Calculated properties

| Formula | Symmetry | Case | Functional | Result |
|---|---|---|---|---|
| TiZr3Pd2 | P4mm | - | HISS | near-Fermi-level density of states (DOS, window half-width ≈ 0.4 eV) 0.575 states/eV per atom |
| ZnSnPSb | I212121 | selenium atom occupying a phosphorus lattice site (Se_P), substitution level 1/8 | HSE06 | calculated largest gap near E_F 0.317 eV; calculated occupied-unoccupied gap 0.000 eV |
| Fe3Co | I4/mmm | neutral Co vacancy, 32-atom cell, Fe-rich | SevenNet-0 (machine-learned potential) | defect formation energy 1.37 eV |
| Au3CuIn2 | P4mm | - | r²SCAN | cell parameter a 3.612 Å; length of lattice vector c 8.439 Å |